DFT-r2SCAN predicts that YWO₄ (P1̄) has an ε_∞ (r2SCAN) of 4.84.
r2SCAN+rVV10 gives the (0001) surface plane of RbLa₄InTe₄ (P3̄m1) a work function φ of 2.6 eV.
a learned potential, on slabs that it relaxed and DFT didn't predicts that NdCoSiF (P4/nmm) (face: (0 0 1)) has an average surface energy of the equilibrium crystal shape from slabs relaxed with a machine-learned potential rather than DFT of 1.45 J/m², a percentage area of the dominant form in the equilibrium habit, from slabs optimised with a machine-learned interatomic potential and not DFT of 28 %, a flatness of the equilibrium crystal shape from slabs relaxed with a machine-learning potential rather than DFT of 1.42, a Wulff shape elongation (MLIP-relaxed slabs, no DFT relaxation) of 1, a sphericity of the equilibrium crystal shape from slabs relaxed with a machine-learning potential rather than DFT of 0.93 and an area fraction of {001} facets in the Wulff shape (MLIP-relaxed slabs, no DFT relaxation) of 24 %.
DFT-HSE06 predicts that HgZnBeTe₃ (Imm2) has a calculated minimum direct band gap of 1.69 eV and a calculated band gap in the presence of spin-orbit coupling of 1.41 eV.
RPBE predicts that the (110) surface plane of SrLa₃Cr₄O₁₂ (Cm) has a RPBE-calculated adsorption energy E_ads for CO of -0.47 eV.
DFT-r2SCAN predicts that U4Hf5P10 (C2/m) has a highest magnetic moment on any atom of 2.07 μB, a μ_0M of 0.00 T, a modulus of the electron spin polarization P(E_F) of 0.00 % and an energy by which FM order is favored over the best competing order of -6 meV per magnetic atom.
DFT-HSE06 predicts that Cu₃Mg₂SbO₆ (C2/m) (elements: metals) has a minimum site-exchange energy of two unlike atoms of 2.89 eV.
DFT-r2SCAN gives the (0001) surface plane of Pb₃Bi₂₄ThTe₂₄S₄ (R3m) a r²SCAN adsorption energy E_ads of molecularly adsorbed H₂O of -0.81 eV.